Calculated properties

formula  symmetry  theory  distance to the next valence band [eV]
CsLiCdO2  C2/m  r²SCAN  0.00